DFT results

shorted capacitor of polar (Pca21) ZrO2 (001) on Ti-ended TiN(111) and under Mo(110), 8 cation planes thick, rock-salt TiN and bcc Mo strained to fit the film, abrupt single-domain model, polarization counted from cubic fluorite, polarized away from the top interface by r2SCAN+rVV10 (remark: not checked against measurements) → out-of-plane strain at the film center relative to bulk with the same in-plane lattice parameters 0.3 %, mean out-of-plane polar cation–anion displacement δ_z in the bulk crystal 0.29 angstrom
bare AlN(10-10), surface Al atom (bonded to 3 N, and to O of the adsorbate; level with the adsorbate-free surface's top heavy atom) beside intact adsorbed N2O, coverage 1.08 per nm² by r2SCAN+rVV10 → shortest Al–N bond length 1.86 angstrom, length of the longest aluminum–nitrogen bond 1.90 angstrom, Al(surface)-O(adsorbate) bond distance 1.80 angstrom
Ru(0001), with a quarter layer of O in hcp hollows (2×2), C atom (in C2H5; bonded to 3 H and C) of reacted ZnEt2 (split into C2H5Zn (on Ru) and C2H5 (on Ru)), coverage 0.57 per nm² by RPBE ΔSCF on r2SCAN+rVV10 geometries (remark: not checked against measurements; other products may be lower) → ΔBE (C 1s, adsorbate-free surface WF added) vs. C bonded to 3 H and C in DEZn gas -0.92 eV
θ-TaN(0001), with a full layer of NH in the places of the next N, N atom (in Cl3H2NTa; bonded to 2 H and Ta; accepting an H bond from N) of the adsorbed product of the step N-TaCl4* + NH2 → N-TaCl3(NH2)* + Cl (earlier: TaCl5 binds at N-H and loses Cl as HCl), coverage 1.12 per nm² by PBEsol ΔSCF on r2SCAN+rVV10 geometries (remark: not checked against measurements; an idealized termination; the slab is probably too thin, so it may be 0.4 eV off; the product may have lower forms) → shift in N 1s core ionisation energy (binding energy plus adsorbate-free surface work function) relative to nitrogen attached to 3 H in NH₃ gas -4.65 eV